Computed values

We ran DD-PBE0 on HSE06 geometries on W on Hf's site in monoclinic HfO2 (space group P21/c) (charge +1, spin 1/2, about C1 symmetry, nucleus: Hf with 7 O at 2.03 to 2.24 Å, 3.3 Å from the atom with the most spin) (remark: hardly checked against measurements for such a metal; the isotropic part lacks core polarization) and found that its ¹⁷⁷Hf isotropic hyperfine parameter a$_{iso}$ is 9.87 MHz and its axial part (A∥ − A$_{iso}$)/2 of the ¹⁷⁷Hf hyperfine tensor is 0.48 MHz.